DFT results

Bi$_{2}$MgO$_{6}$(110) covered by Ni$_{3}$S$_{2}$(01-12) | r2SCAN+rVV10 with HSE06 band edges (remark: this method failed a lab check: a barrier's change between two metals on one substrate) | electron barrier height: -0.928 eV | hole barrier height: 2.00 eV
KNdTe$_{2}$(10-14)/NdPdBi(100) interface | r2SCAN+rVV10 | work of separation: 1.26 J/m2 | d$_{min}$ (film–substrate): 2.89 Å | interface dipole potential step ΔV: -0.594 eV
Dy$_{3}$FeGe$_{3}$ (dysprosium iron germanide) (C2/m), partner: Mg(0001), face: (0 0 1) | r2SCAN+rVV10 | interfacial adhesion work W$_{adh}$ with Mg(0001) at the r²SCAN+rVV10 level: 1.53 J/m2 | adhesion-to-cohesion ratio for contact with magnesium (0001) at the r²SCAN-rVV10 level: 1.081
ThOS(001)/Au$_{2}$O$_{3}$(110) interface | r2SCAN+rVV10 with HSE06 band edges | valence band offset of ThOS with respect to Au$_{2}$O$_{3}$: -0.237 eV | conduction band offset of ThOS with respect to Au$_{2}$O$_{3}$: -0.890 eV